DFT results

Cs₂BiF₆(101̄0) slab (#164), film thickness 5.6 Å by DFT-HSE06 (remark: doubtful: it includes the strain energy of another functional's geometry) => surface energy σ 0.14 J m-2
Ti₅NbC₃N₃ (#156), neutral titanium vacancy (site 4 of 5), 48-atom host supercell, chemical potentials taken from the elemental phases by DFT-HSE06 (remark: doubtful: it includes the strain energy of another functional's geometry) => formation energy E_f 5.55 eV
YNiAl₄Ge₂ (#166) by DFT-PBEsol => density of electronic states g(E) within roughly 0.2 eV on either side of the Fermi level 0.207 states/eV per atom, Hill-averaged shear modulus G_H 59.32 GPa, E_VRH 146.8 GPa, C11 178.3 GPa, C12 59.78 GPa, C13 49.35 GPa
Mg₂Zn₃S₅(100) slab (#119), film thickness 7.7 Å by HISS => ionization energy 7.35 eV
V₂GaC MAX phase, niobium-for-gallium substitution, site fraction 1/8 by DFT-HSE06 => energy of substitution 0.54 eV
Ir₅InGa₄(110) slab (#123), film thickness 8.5 Å by r2SCAN+SOC => density of electronic states g(E) within roughly 0.2 eV on either side of the Fermi level 0.436 states/eV per atom
Ti₂V₁₀CrMo₃ (#47) by PET-OMat-S (machine-learned potential) => E_form -0.01 eV atom⁻¹
hexagonal YH3O3 (P63/m), (0001) surface, 3.5 Å film by DFT-HSE06 => computed E_g 6.02 eV
La₂IrRhB₂N₂(001) slab (#115), film thickness 15.0 Å by DFT-HSE06 (remark: doubtful: it includes the strain energy of another functional's geometry) => surface energy σ 0.99 J m-2
SrMg₂Sn₂(100) slab (#129), film thickness 7.1 Å by HISS+SOC => conduction band minimum below the vacuum level 2.81 eV
InGa₅P₆ (#25), neutral indium-on-gallium antisite (site 2 of 3), 24-atom host supercell, chemical potentials taken from the elemental phases by SevenNet-0 (machine-learned potential) => formation energy E_f 0.55 eV
CaLaYAg (#99) by DFT-PBEsol (remark: without LO-TO splitting) => highest optical phonon frequency at Γ 153 cm^-1
In3Ga4P4As3 (R3m), neutral Ga vacancy (next to 4 As), 42-atom cell, from the pure elements by PET-OMat-S+D3(BJ) (machine-learned potential) => formation energy E_f 1.80 eV
Ti₄RhAl₃ (#1) by DFT-PBEsol => computed E_g 0.00 eV
Na₃Bi (#165), silicon-for-bismuth substitution, site fraction 1/6 by SevenNet-0 (machine-learned potential) => energy of substitution 2.00 eV
WSeS (#187), neutral tungsten-on-sulfur antisite, 24-atom host supercell by r2SCAN+rVV10 => cell spin magnetic moment 2.003 μ_B, maximum local spin moment 1.504 μ_B